Computed values

Task: estimate the LDA result for Cs2NaAlBr3F3 (Fmm2) (remark: doubtful: the cell and its end members may not have kept one structure).
Answer: enthalpy of mixing ΔH_mix from the Fm-3m end members Cs2NaAlF6 and Cs2NaAlBr6 69.27 meV per atom